Computed values

MgSc2GeO6 (R3, no. 146) | PBEsol | elastic constant C13 93.91 GPa | elastic constant C33 234.2 GPa | elastic constant C44 84.18 GPa | Poisson's ratio (Hill average) 0.284
Mg4LaGa3 (P4/mmm), neutral Ga vacancy (9-fold site), 32-atom cell | HSE06 | density of states within about 0.4 eV of the Fermi level 0.321 states/eV per atom